amorphous Zn57Mg20Ga14Al9 oxide; r2SCAN+rVV10 (remark: a learned potential made the glass); ρ: 4.73 g cm⁻³